Simulation summary

Sb_6 on single-layer MoS$_{2}$, lowest-energy non-flat-lying structure / r2SCAN+rVV10 / min. d(Sb–Sb), intracluster 2.85 angstrom / shortest interatomic distance to S in the surface 3.60 angstrom / cluster charge by Bader (QTAIM) partitioning 0.18 e / Hirshfeld-partitioned net spin moment on the supported cluster 0.0 μB / binding energy of the cluster to the surface, relative to the free cluster in the same frozen geometry (positive if bound) 0.89 eV
2 Sb atoms clustered on an α-cristobalite SiO$_{2}$(101) surface having 4.9 single surface hydroxyls (one OH per Si) per nm², lowest-energy 2D structure, lying flat / r2SCAN+rVV10 / min. d(Sb–Sb), intracluster 2.49 angstrom / shortest interatomic distance to H in the surface 3.02 angstrom / cluster charge by Bader (QTAIM) partitioning 0.09 e / Hirshfeld-partitioned net spin moment on the supported cluster 0.0 μB / binding energy of the cluster to the surface, relative to the free cluster in the same frozen geometry (positive if bound) 0.39 eV